Simulation summary

DFT (PBEsol) predicts that SnGe4SiN8 (Pm) (+5.4% shear deformation between [100] and [010]) (remark: doubtful) has a reciprocal of the direction-averaged inverse hole effective mass of 1.682 m₀.
r2SCAN meta-GGA gives Hf2ZrTiO8 (Pm) (+3% uniaxial strain along [001], other dimensions held) a reciprocal of the direction-averaged inverse hole effective mass of 3.046 m₀.
DFT (PBEsol) gives MgCdZnS3 (P63mc) a reciprocal of the direction-averaged inverse hole effective mass of 0.608 m₀, a modulus of rigidity (Hill average) of 20.84 GPa, a Young's modulus E in the Hill approximation of 56.43 GPa, a C11 of 92.61 GPa and a C12 of 51.83 GPa.
r2SCAN+D3(BJ) predicts that C16H4Br4N4 (P-1) (remark: doubtful) has a reciprocal of the direction-averaged inverse hole effective mass of 1.014 m₀.
TPSS predicts that tetragonal lanthanum vanadate (+1% uniaxial deformation along [100]) (remark: doubtful) has a reciprocal of the direction-averaged inverse hole effective mass of 1.555 m₀.
vdW-DF-cx predicts that GeSiO4 (Fdd2) (-1.5% uniaxial deformation along [001]) has a reciprocal of the direction-averaged inverse hole effective mass of 4.707 m₀, a strain-induced change in total energy of 0.569 meV atom⁻¹ and a tension-positive uniaxial stress of -0.767 GPa.
r2SCAN+D3(BJ) predicts that C6H4Br2O2S (Pc) (+1% biaxial strain in the (001) plane) has a reciprocal of the direction-averaged inverse hole effective mass of 4.905 m₀, a strain-induced change in total energy of 0.133 meV atom⁻¹ and an avg. in-plane stress (+ = tension) of 0.182 GPa.
DFT (PBEsol) predicts that BaGe3Te4 (Pm) ((100) plane strained biaxially by -0.75%) (remark: doubtful: it relaxed to a cell whose proportions differ from the given one's by over 8%) has a reciprocal of the direction-averaged inverse hole effective mass of 0.155 m₀, a strain-induced change in total energy of 0.651 meV atom⁻¹ and an avg. in-plane stress (+ = tension) of -0.453 GPa.